Simulation summary

Formula; Space group; System; Method; Remark; Result
gas-phase reaction HN(CH3)2 + cyclo[OSiH2OSiH2] → CH3N(CH3)SiH2OSiH2OH; -; "second reactant: a molecular model of a siloxane ring of two Si; surface modeled: silica"; transition-state theory with Eckart tunneling on ωB97M-V//ωB97X-D3(BJ); "not checked against measurements; overstated, as the saddle lies below the reactants"; "decadic logarithm of the fraction of reactive collisions in the infinite-pressure limit at 100 °C -6.1; decadic logarithm of the fraction of reactive collisions in the infinite-pressure limit at 200 °C -5.9; decadic logarithm of the fraction of reactive collisions in the infinite-pressure limit at 300 °C -5.7; decadic logarithm of the fraction of reactive collisions in the infinite-pressure limit at 400 °C -5.6"
alpha-quartz SiO2; P3221; germanium–germanium defect pair (Ge_Si–Ge_Si), charge -1, spin 1/2, about C1 symmetry, nucleus: O with 1 Si at 1.59 Å and 1 Ge at 1.79 Å, 1.79 Å from the atom with the most spin; HSE06 hybrid DFT; this charge is never the stable one; p-orbital spin population in the atom's PAW sphere 0.017 electrons
amorphous Si4O5N2; -; one NO molecule, at one cell's bottleneck, in a ring of 7 Si, 3 N and 4 O atoms, centred 2.13 Å from the nearest atom of the undisturbed glass, closest contact N to O 2.39 Å; PBE0-D3(BJ) on r²SCAN+rVV10 geometries; "not checked against measurements; a learned potential made the glass; the search can miss sites where the gas takes an electron or reacts"; "gas permeation barrier, taken as the maximum insertion energy along the easiest path through the glass with respect to the free gas 1.83 eV; migration barrier from the lowest-energy site to the highest saddle point on the most favorable path through the glass 2.00 eV"
180° ferroelectric domain wall lying in the (21-30) plane of wurtzite BN; -; kinked IDB*, kink spacing 2½ cells, migrating by kink motion; HSE06 on r²SCAN+rVV10 geometries; "not checked against measurements; small changes of the gap are unreliable"; "computed E_gap (of a single domain, on the supercell's k-mesh) 6.6 eV; computed E_gap (with the walls, on the supercell's k-mesh) 6.6 eV; VBM shift relative to a single domain -0.01 eV; CBO relative to a single domain 0.03 eV"
P42/nmc-phase Hf0.5Zr0.5O2 with 6.25% Y cation substitution, charge-compensated by vacancies on 1.56% of O sites, plus uncompensated vacancies on another 3.12% of O sites; -; unstressed, disorder represented by a single Hf15Zr15Y2O61 quasirandom cell; DFT (PBEsol); the same calculation in r2SCAN+rVV10 missed its lab check; ΔE vs. Pca2_1 3.9 meV per formula unit
surface obtained by adsorbing 14.4 HF per nm² on bare a-Al2O3; -; removal of one surface atom as AlF3(g), cell area 1.11 nm²; HSE06//r²SCAN+rVV10; "not checked against measurements; a rebuilt layer, which a real surface needn't reach; an upper bound; one patch of a glass that a learned potential made; the slab may be too thin"; removal energy at the easiest site found, with any ligands taken from the surface 2.53 eV
Si(100)-(2×1):H (one H on each dimer atom) with 5.1 H per nm² replaced by Br; -; removal of one surface atom as SiBr2(g), cell area 1.18 nm²; RPBE//r²SCAN+rVV10; "not checked against measurements; an upper bound"; removal energy at the easiest site found, with any ligands taken from the surface 4.03 eV
gaseous IrMeF3⁻; -; triplet, anion of: trifluoro(methyl)iridium; PBE0-D3(BJ)//ωB97X-D3(BJ); the singlet is spin-contaminated, so the true gap is probably about twice this; singlet–triplet splitting ΔE_ST (singlet minus triplet, no ZPE) 0.38 eV
the aqueous conversion of [WO2(C3H2O4)(OH)2]²⁻ (distorted octahedral, singlet, ligand bound by 2 carboxyl O) to [WO3(C3H2O4)]²⁻ (trigonal bipyramidal, singlet, ligand bound by 2 carboxyl O); -; "balanced by liquid water; ligand, in any protonation state: malonate"; LC-ωPBE-D3(BJ)/SMD//B3LYP-D4 with no outer waters; not checked against measurements; standard ΔG at 25 °C 15.3 kJ mol⁻¹
the bcc W(001) / 8.3 N atoms per nm² / bcc W(001) junction; -; listed from the bottom up, close-packed rows parallel; PBEsol + Landauer transport; "the same calculation in r2SCAN missed its lab check on sharp joins of pure metals; an idealized interface"; "specific resistance 1.15 fΩ m²; mean electron reflection probability 52.4 %; G/A (Landauer) 0.4557 ×10¹⁵ S/m²"
t-ZrO2 (P42/nmc); -; on a (011) polar-phase template at -1% epitaxial strain, each phase in its own minimum-energy orientation; r²SCAN+rVV10; -; "effective coordination number (ECN) of Zr 6.6; mean bond distance of Zr to its bonded neighbours 2.152 Å; effective coordination number (ECN) of O 3.3; mean bond distance of O to its bonded neighbours 2.152 Å"
Al; Fm-3m; unsupported nanowire of diameter 1 nm with its axis along [110], made, 14 atoms per unit cell; r2SCAN meta-GGA; -; "average relaxation-induced bond strain with respect to the ideal as-cut geometry -1.0 %; maximum internuclear distance across the wire 8.5 Å"
amorphous mixed oxide of indium, gallium and zinc in the atomic proportions 2:1:1; -; "O atom (bonded to 3 In; 3.82 Å from the defect) at interstitial H (charge -1; as H on metal; nearest metals Ga at 1.6 Å, Zn at 2.4 Å, In at 2.7 Å, In at 3.3 Å and In at 3.3 Å)"; HSE06 on r²SCAN geometries; "such values missed their lab check; a learned potential made the glass; usually not the lowest form at this charge"; nuclear quadrupole coupling constant C_Q of ¹⁷O 4.93 MHz
clean TiN(100); -; "surface Ti atom (bonded to 5 N, and to 2 C of the adsorbate; 0.1 Å below the adsorbate-free surface's top heavy atom) beside intact adsorbed benzaldehyde, coverage 0.86 × 10¹⁴ cm⁻²"; RPBE ΔSCF on r²SCAN+rVV10 geometries; "its lab check passed, but had no case like this; its calibration, in a metal, may not carry over"; E_B(Ti 2p3/2) (E_F = 0, calibrated to one experimental line) 454.90 eV
initially bare Pt(110), after adsorbing 1.1 Cl per nm²; -; reaction 1/2 Cl2(g) → Cl(surface), 0.87 nm² cell; r²SCAN+rVV10; "this method missed its lab check; its electronic state is in doubt; r2SCAN+rVV10's magnetism here may be an artefact"; average reaction energy from zero to this coverage -2.16 eV
free-standing (111) slab of polar orthorhombic (Pca21) Hf0.5Zr0.5O2 with 3 cation layers; -; c as the polar axis, Hf layers alternating with Zr layers, each surface carrying 4 adsorbed H2O per 45 Å²; r²SCAN on r²SCAN+rVV10 geometries; "not checked against measurements; some molecules are loosely bound and turn easily; sensitive to the arrangement of H"; difference in vacuum energy level, positively poled face minus negatively poled face -2.38 eV
first transition state (TS1) along the pathway by which HF breaks the Ge–Si bond of GeH(SiH3)F-SiH3 (a cluster representing SiGe) in water; -; "3 further explicit waters, etchant at 1 mol/L, associative path; at this point: Ge-F forms and 2 H transfers"; B3LYP-D4/C-PCM; -; "Ge–Si_LG distance (LG: leaving group) 2.390 Å; imaginary-mode frequency ν_i (magnitude) 416 cm⁻¹; incipient Ge–F bond length 2.333 Å; angle θ between the incipient bond and the bond to the leaving group (LG) 82 deg"
the transition state of the gas-phase insertion SiCl(CH3)3 + SiCl2 → CH3SiCl(CH3)SiCl2CH3; -; singlet path; ωB97X-D3(BJ); -; "breaking Si–C bond length 2.23 Å; MBO(Si–C) for the breaking bond 0.49; forming Si–Si bond length 2.32 Å; forming Si···Si Mayer bond order 0.83; d(Si–C) of the forming bond 2.10 Å; Mayer bond order (MBO) of the Si–C bond being formed 0.69"
amorphous InGaZnO4 of low density (4.75 g/cm³); -; O atom (bonded to 1 In, 1 Ga and 1 Zn at 1.81 to 2.15 Å), defect-free, quenched sample 7; r2SCAN meta-GGA; "such values missed their lab check; a learned potential made the glass"; "nuclear quadrupole coupling constant C_Q of ¹⁷O 5.07 MHz; asymmetry parameter of the nuclear quadrupole interaction 0.16"
TaN; P-6m2; O migration by the interstitial mechanism, at the highest saddle for diffusion in three dimensions, O next to 1 N and 3 Ta; r2SCAN meta-GGA; -; "lower vibrational energy ħω of O perpendicular to the migration path (host atoms fixed) 68 meV; higher O vibrational frequency ħω normal to the jump path in a rigid host lattice 89 meV"
Dy2O3; Ia-3; C on Dy's site, on the 24d site with 6 O neighbours at a mean 2.28 Å; r2SCAN meta-GGA; -; "Bader charge on C for defect charge state q = +1 2.30 e; Bader charge on C for defect charge state q = -1 1.12 e; Bader charge on C for defect charge state q = -2 0.49 e; Bader charge on C for defect charge state q = -3 -0.13 e"
hydrogen interstitial defect in a-In-Ga-O, In/Ga = 1/2; -; charge -1, hydroxyl O bonded to In at 2.18 and 2.21 Å, next O at 1.94 Å from H; r2SCAN meta-GGA; "a learned potential made the glass; this method's wavenumbers just missed their lab check"; "O-H stretching mode frequency (harmonic) 3612 cm⁻¹; O–H bond distance 0.970 Å; q_Bader(H) 0.57 e"
the reaction H2O* + Cl* → HCl* + OH* on Si-terminated PtSi(011) (axes b < a < c); -; -; r²SCAN+rVV10//rev-vdW-DF2; "the same calculation in rev-vdW-DF2 missed its lab check; a lower minimum lies just before the saddle; the top lies below the separated reactants or products"; transition-state energy relative to the separately adsorbed reactants 0.40 eV
H atom adsorbed on Mo(110) at a H precoverage of 9.1 nm⁻²; -; A = 1.75 nm²; RPBE//rev-vdW-DF2; the same calculation in rev-vdW-DF2 missed its lab check on clean surfaces; energy of formation from H2(g) -0.61 eV
an isolated pair of neutral Mn and Fe atoms; -; lowest electronic state found, classical scattering by the repulsive part of the potential, by centre-of-mass energy; scalar-relativistic r²SCAN; not checked against measurements; "MTCS at 100 eV 2.85 Å²; MTCS at 300 eV 1.81 Å²; MTCS at 1000 eV 1.00 Å²; MTCS at 3000 eV 0.531 Å²"
hydroxylated monoclinic HfO2(-111), with 2.3 terminal OH and 2.3 bridging OH per nm², after adsorbing 4.6 HF per nm²; -; 1.31 nm² cell; RPBE//r²SCAN+rVV10; a rebuilt layer, which a real surface needn't reach; vacuum-level shift ΔE_vac from the unmodified surface, with the slab-interior potential as reference -0.47 eV
the first intermediate in the aqueous cleavage of the Si-N bond of SiF3-NHSiH3 (a cluster model of silicon nitride) by HF; -; "3 further explicit waters, etchant at 1 mol/L, associative path; at this point: adduct"; ωB97M-V/SMD//B3LYP-D4; -; "WBI of the Si–N bond to the leaving group 0.74; net atomic charge of the silicon centre from intrinsic atomic orbitals 2.00 e; IAO-derived partial atomic charge on the N being displaced -1.19 e"
CuAu-ordered Ga0.5Al0.5As; P-4m2; lanthanum substitutional on aluminum, chemically ordered alloy; DD-RSH-CAM; this charge state isn't settled; "shortest La–As bond length, q = +2 2.81 Å; displacement of La from the lattice site in charge state +2 0.95 Å; shortest La–As bond length, q = 0 2.78 Å; displacement of La from the lattice site in charge state 0 0.97 Å"
vapor-phase elimination of atomic H from SnH2 to give SnH; -; -; ωB97M-V//ωB97X-D3(BJ); not checked against measurements; 0 K bond dissociation energy 2.58 eV
an O vacancy near the interface of amorphous Al2O3 on amorphous InGaZn4O7; -; 2.2 Å into the amorphous InGaZn4O7 from interface 1; TASK; "one site in one model; a metastable level in HSE06; a lower structure may be missing; the same calculation in HSE06 missed its lab check"; +2/+1 trap level above the valence band edge of amorphous InGaZn4O7 1.20 eV
rocksalt-structured AlN with 12.5% of its cation sites taken by Mg and 4.17% by Mo; -; unstressed, disorder represented by a single Al40Mg6Mo2N48 quasirandom cell; HSE06 on r²SCAN+rVV10 geometries; this method missed its lab check; computed E_gap (counting any defect levels) 1.5 eV
polar Pca2₁ phase of HfO2 with 3.12 cat.% Cd and compensating vacancies on 1.56% of O sites; -; fully relaxed at zero stress, one Hf31CdO63 special quasirandom structure, uniform switching path that exchanges the polar and spacer layers; r²SCAN+rVV10; not checked against measurements; "ΔE between final and initial polarization states, E_final − E_initial, with dopants kept on their original sites 15.3 meV per formula unit; ½ΔP on switching, c-axis component 51.1 μC/cm2"